Calculated properties

Within r2SCAN+rVV10, anatase-type TiO2 with Ti-site co-doping by 1 Al and 1 Sb per 16 formula units (lowest-energy configuration found, zero stress, space group Pmm2) (remark: not checked against measurements) is found to have a maximum deviation of oxygen from its ideal crystallographic position of 0.08 Å.
Within r2SCAN+rVV10, anatase-type TiO2 with Ti-site co-doping by 1 Al and 1 V per 16 formula units (most favorable arrangement found, P1 symmetry, no external stress) (remark: not checked against measurements) is found to have a maximum deviation of oxygen from its ideal crystallographic position of 0.10 Å.
perovskite SrTiO3 with 3 Zr for Ti in 8 formula units (one quasi-random cell, stress-free, space group P1) was studied in r2SCAN+rVV10 (remark: not checked against measurements), where its maximum deviation of oxygen from its ideal crystallographic position equals 0.51 Å.
Within r2SCAN+rVV10, perovskite SrTiO3 with 4 Hf for Ti in 8 formula units (one quasi-random cell, stress-free, space group Cc) (remark: not checked against measurements) is found to have a maximum deviation of oxygen from its ideal crystallographic position of 0.50 Å.
perovskite SrTiO3:Ba (4 Ba_Sr per 8 f.u.) (one quasi-random cell, stress-free, space group Cc) was studied in r2SCAN+rVV10 (remark: not checked against measurements), where its maximum deviation of oxygen from its ideal crystallographic position equals 0.06 Å.
Within r2SCAN+rVV10, a rutile TiO2 supercell (8 formula units) with 1 Al and 1 Ta substituting for Ti atoms (lowest-energy arrangement considered, 0% biaxial epitaxial strain, (110) film, space group Cm, No. 8) (remark: not checked against measurements; for one orientation of the dopants) is found to have a maximum deviation of oxygen from its ideal crystallographic position of 0.06 Å.